DFT results

When a two-dimensional structure of ZrSe₂I₂ (space group C2/m, No. 12) (2-layer) is calculated with HSE06+D3, the theoretical VBM–CBM gap is 2.11 eV.

When La substituting for Sr in SrMg2Au (space group Cmcm) (1 in 8) is calculated with r2SCAN, the energy of substitution is -0.15 eV.